First-principles data

According to r²SCAN, SiC (P3m1) (+2% uniaxial strain along [1-100], other dimensions held) has an electron effective mass m* of 0.35 mₑ. In the lab, unstrained SiC (alpha, wurtzite, P63mc) shows an electron mass of 0.6 m_e (300 K).

At the GGA-PBEsol level, trigonal Sr3ZnSb2O9 (P-3m1) shows an electron effective mass m* of 0.20 mₑ.

According to LDA, sphalerite-type CdTe has an electron effective mass m* of 0.05 mₑ. Experiment gives it an electron mass of 0.11 m_e (zincblende, 300 K).

At the rev-vdW-DF2 level, CdGeIn2O5 (P3m1) (on the lattice of CdGeGa2O5) shows an electron effective mass m* of 0.20 mₑ.

At the r2SCAN+D3(BJ) level, tetragonal CTe2 (P42/mnm) (at 1.5 GPa) shows an electron effective mass m* of 0.51 mₑ.

At the r²SCAN level, monoclinic InGaTa2O8 (Cm) (remark: doubtful) shows an electron effective mass m* of 2.58 mₑ.

At the SCAN level, monoclinic C18H10Cl2N2 (P21/c) (remark: doubtful) shows an electron effective mass m* of 3.44 mₑ.

At the HSE level, orthorhombic Pb3O4 (Pbam) shows an electron effective mass m* of 0.47 mₑ.

According to r²SCAN, orthorhombic Pb2MgGeS4 (Pmm2) (remark: doubtful) has an electron effective mass m* of 0.12 mₑ.

According to r²SCAN, monoclinic Ba4Ca2SnGeTe8 (C2/m) (+1.5% shear strain between [001] and [010]) has an electron effective mass m* of 0.42 mₑ.

At the rVV10 level, monoclinic C2H12Ga2N2 (P21/c) shows an electron effective mass m* of 1.00 mₑ.

According to PBEsol+D3, monoclinic C3H9IPb (P21/m) has an electron effective mass m* of 0.72 mₑ.

At the r²SCAN level, orthorhombic GeSi2O6 (C222) (+1.6% biaxial strain in the (001) plane) shows an electron effective mass m* of 0.54 mₑ.

According to GGA-PBEsol, La3Li3Sb4 (I-43d) has an electron effective mass m* of 0.34 mₑ.

At the LDA level, K4Cu2AsSb (Amm2) (-1% uniaxial strain along [100]) shows an electron effective mass m* of 0.25 mₑ.

At the GGA-PBEsol level, monoclinic Ca3MgMo4O16 (C2) (remark: doubtful) shows an electron effective mass m* of 8.10 mₑ.

According to r²SCAN, rock-salt NaCl (Fm-3m) (+2.25% biaxial strain in the (110) plane, other dimensions held) has an electron effective mass m* of 0.41 mₑ.

At the GGA-PBEsol level, C8H9NTe (P-1) shows an electron effective mass m* of 1.14 mₑ.

According to r²SCAN, tetragonal K3Na2AuO2Te (P-4m2) (+2% biaxial strain in the (001) plane, other dimensions held) has an electron effective mass m* of 1.03 mₑ.

At the r²SCAN level, Na2ZnGeTe4 (I-4) (on the lattice of Na2ZnSnTe4) shows an electron effective mass m* of 1.44 mₑ.

According to r²SCAN, rhombohedral LiBrF6 (R-3m) (remark: doubtful) has an electron effective mass m* of 2.57 mₑ.

According to GGA-PBEsol, tetragonal Cd2SeTe (P-4m2) (+2% uniaxial strain along [100]) has an electron effective mass m* of 0.04 mₑ.

At the r²SCAN level, monoclinic Ga5P3As2 (C2) (remark: doubtful) shows an electron effective mass m* of 0.19 mₑ.

According to r2SCAN+D3(BJ), orthorhombic CH3GeNO (Pnma) has an electron effective mass m* of 1.22 mₑ.

According to AK13, BaO (Pm-3m) (on the lattice of SrO) has an electron effective mass m* of 0.47 mₑ. As measured, unstrained BaO (phase not stated) has an electron mass of 0.59 m_e (600 K, Hall mobility).

At the HSE06+D3 level, AsN9 (R-3) (on the lattice of SbN9) shows an electron effective mass m* of 6.88 mₑ.

According to rVV10, orthorhombic GeI3F (Pnma) (at 4.5 GPa) has an electron effective mass m* of 0.48 mₑ.

According to EV93, orthorhombic PbZrO3 (Amm2) has an electron effective mass m* of 0.38 mₑ.

At the TASK level, trigonal RbLiPtF6 (P312) (remark: doubtful) shows an electron effective mass m* of 8.92 mₑ.

According to GGA-PBEsol, monoclinic In3Sc2N5 (C2/m) (+2% uniaxial strain along [001]) has an electron effective mass m* of 0.18 mₑ.

At the AM05 level, rhombohedral BaNiF6 (R-3m) (+4.5% biaxial strain in the (0001) plane, other dimensions held) (remark: doubtful) shows an electron effective mass m* of 2.63 mₑ.

At the r²SCAN level, monoclinic Ag2Li2TiS4 (Cm) shows an electron effective mass m* of 1.27 mₑ.